## monoclinic HfCu2Sr2Se5 (space group No. 12)
rev-vdW-DF2 results
remark: doubtful: the gap is so narrow that the bands may be crossed or inverted
calculated band gap: 0.1 eV

## LaPd6Te2 (space group I4mm)
PET-MAD-S 1.6 (machine-learned potential) results
remark: without LO-TO splitting
highest zone-center phonon frequency: 194 cm-1

## Hf3NbN4 (space group R-3m), (11-20) surface, 6.3 Å film
DFT-HSE06 results
remark: doubtful: it includes the strain energy of another functional's geometry
surface energy: 2.7 J/m2

## tetragonal Cu2NiCo2 (space group No. 107), (110)-oriented surface, t_film = 5.2 Å
DFT-r2SCAN results
net magnetic moment: 0.9 μB/atom

## cubic WLuBa2O6 (space group No. 225)
DFT-r2SCAN results
lattice constant a: 8.324 Å
density: 8.401 g/cm³
mean distance to the nearest neighbour: 2.185 Å
shortest distance between two atoms: 1.967 Å

## orthorhombic YK3B2O6 (space group No. 58)
DFT-r2SCAN results
lattice constant a: 6.800 Å
lattice constant b: 9.365 Å
lattice constant c: 5.533 Å

## CaPtPdGa2 (space group P4/nmm)
HISS results
density of states within about 0.4 eV of the Fermi level: 0.365 states/eV per atom

## cubic GaZnIr2 (space group No. 225), substitutional Ge impurity at the Ga site (GeGa), substituted fraction x = 1/8
DFT-HSE06 results
density of states within about 0.4 eV of the Fermi level: 0.196 states/eV per atom

## tetragonal In2CuAgTe4 (space group No. 121)
SOGGA results
formation energy: -0.2 eV/atom

## tetragonal Sn2InSe4 (space group No. 122)
PET-MAD-S 1.6 (machine-learned potential) results
volume: 29 Å³/atom

## trigonal Ni6BSi2 (space group No. 157)
DFT-r2SCAN results
density of states within about 0.4 eV of the Fermi level: 0.462 states/eV per atom

## monoclinic Zn4Au3Mg (space group No. 12), (010)-oriented surface, t_film = 3.6 Å
DFT-HSE06 results
remark: doubtful
density of states within about 0.2 eV of the Fermi level: 0.285 states/eV per atom